Simulation summary

Ca5 S8 Y3 (#166)
functional: r2SCAN
compression modulus: 74 GPa